1. tetragonal ThIr2Si2 (P4/nmm, tetragonal): DFT (r2SCAN) E_f -1.16 eV atom⁻¹
2. Cu6CoSnS8 (F-43m): DFT (r2SCAN) E_f -0.38 eV atom⁻¹
3. orthorhombic ScIrSi (Pnma, orthorhombic): DFT (r2SCAN) E_f -1.23 eV atom⁻¹
4. Gd3OsAl3Ge2 (P-62m): DFT (r2SCAN) E_f -0.79 eV atom⁻¹
5. K2AgAuO4 (Amm2): DFT (r2SCAN) E_f -0.84 eV atom⁻¹
6. Rb3TbDy2O6 (C2/m): DFT (r2SCAN) E_f -2.97 eV atom⁻¹
7. orthorhombic ZrTi5Co6 (Cmmm, orthorhombic): DFT (r2SCAN) E_f -0.37 eV atom⁻¹
8. rhombohedral Zr4RhCu3 (R-3m, rhombohedral): DFT (r2SCAN) E_f -0.29 eV atom⁻¹
9. Nd3PuN4 (P2/c): DFT (r2SCAN) E_f -1.59 eV atom⁻¹
10. orthorhombic Rb3NaPb4 (Cmcm, orthorhombic): DFT (r2SCAN) E_f -0.35 eV atom⁻¹
11. TiFeAs (Pnma): DFT (r2SCAN) E_f -0.67 eV atom⁻¹
12. rhombohedral Li4U3TiS8 (R-3m, rhombohedral): DFT (r2SCAN) E_f -1.69 eV atom⁻¹
13. LaMg12 (I4/mmm): DFT (r2SCAN) E_f -0.07 eV atom⁻¹
14. tetragonal Zr5PtGa2 (I4/mcm, tetragonal): DFT (r2SCAN) E_f -0.63 eV atom⁻¹
15. orthorhombic RbLaMgTe3 (Cmcm, orthorhombic): r²SCAN+rVV10 E_f -1.49 eV atom⁻¹
16. MgPd3H (Pm-3m): DFT (r2SCAN) E_f -0.45 eV atom⁻¹